Calculated properties

Formula & Symmetry & System & Theory & Result \\
\hline
SiC & P6₃mc & interstitial He at the (4,1) stacking fault on the (0001) plane, 4H, Zhdanov sequence towards the Si face, q = 0 & r2SCAN (VASP) & net Bader charge of He on the most stable site near the fault center -0.1 e; d_min(He-Si) at the lowest-energy site near mid-fault 2.010 Å \\
TiAlN₂ & I4₁/amd & V_N–He complex, He environment Ti_2Al_1N_3 & DFT (r2SCAN) & q_Bader(He) -0.15 e; QTAIM atomic basin volume of He 4.0 Å³ \\